First-principles data

nitrogen on the oxygen site near the interface of a-Al2O3 on a-In3GaZn2O8, 0.1 Å from interface 1 in a-In3GaZn2O8, coordinated by 1 Al, 1 Ga and 1 In / DFT-HSE06 (remark: one site in one model; one charge is only metastable; the glass itself may hold the carrier; includes a wider rearrangement of the stack; an unsure charge correction; its depth differs with its charge; this method missed its lab check; includes rebonding) / E − EV of amorphous In3GaZn2O8 for the vertical +2 → +3 transition 0.43 eV / structural relaxation energy after vertical charging, q = +2 to q = +3 2.23 eV / ΔQ = (Σ mi ΔR_i²)^½ between charge states +3 and +2 17.0 amu^½ Å